At the HSE06 level, V_O defect in the interface region of HfO₂ on Ge(001) (0.2 Å into the amorphous HfO2 from interface 2, the lower (001) face of Ge against HfO2, at a site bonded to 2 Ge + 1 Hf) (remark: one site in one model; one charge is only metastable; includes a wider rearrangement of the stack; a lower structure may be missing; this method missed its lab check; includes rebonding) shows a configuration coordinate displacement ΔQ for the +2/0 transition of 39.7 amu^½ Å.
At the HISS level, As on Si's site next to Pt on Si's site in diamond cubic Si [Fd-3m] (net spin 1 μB at charge 0 and 2 μB at charge -1) (remark: the spin is unsure) shows a configuration coordinate displacement ΔQ for the 0/-1 transition of 1.56 amu^½ Å and a largest shift in atomic position between the relaxed 0 and -1 charge states of 0.09 angstrom.